First-principles data

- Ba3CdPb2Sr2Te8 (C2/m): GGA-PBEsol (remark: doubtful: the cell and its end members may not have kept one structure) mixing energy relative to SrBa2PbTe4 and SrCd2PbTe4 in the P2/m structure 39.23 meV per atom